Calculated properties

Task: estimate the DFT-HSE06 result for a substitutional Mo impurity at the In site in cubic indium oxide (charge +1, spin 1, on the In site with 6 O at a mean 2.19 Å, about C2 symmetry, nucleus: In with 6 O at 2.17 to 2.27 Å, 3.38 Å from the atom with the most spin, mean of 2 alike) (remark: the isotropic part lacks core polarization).
Answer: principal ¹¹⁵In hyperfine value (smallest in size) 102 MHz, principal ¹¹⁵In hyperfine value (middle in size) 102 MHz and principal ¹¹⁵In hyperfine value (largest in size) 107 MHz

Q: What does DFT-HSE06 give for a substitutional Rh impurity at the Ga site in InGaZnO4 (IGZO) [P2/m, no. 10] (Ga and Zn ordered in rows, charge -1, spin 1/2, about Cs symmetry, nucleus: In with 6 O at 2.15 to 2.23 Å, 3.63 Å from the atom with the most spin, mean of 2 alike) (remark: the isotropic part lacks core polarization)?
A: The principal ¹¹⁵In hyperfine value (smallest in size) is -4.34 MHz, the principal ¹¹⁵In hyperfine value (middle in size) is -5.14 MHz and the principal ¹¹⁵In hyperfine value (largest in size) is -5.27 MHz.